formula	case	functional	remark	result
4H-silicon carbide	O atom occupying a C lattice site next to a Ti atom occupying a Si lattice site, 4H polytype, charge +1, spin 1/2, on the hexagonal site of C and the quasi-cubic site of Si, about Cs symmetry	r2SCAN on HSE06 geometries	-	total spin population on the C atoms 0.04 electrons; total spin population on the O atoms 0.04 electrons; total spin population on the Si atoms 0.11 electrons; total spin population on the Ti atoms 0.81 electrons
Cu_Mo substitutional defect at the (114) symmetric [1$\bar{1}$0]-tilt grain boundary in C11b MoSi$_2$	one solute atom per 0.81 nm²	RPBE	not checked against measurements	energy of the solute at its most stable segregation site minus that on a substitutional site in bulk MoSi$_2$ -1.59 eV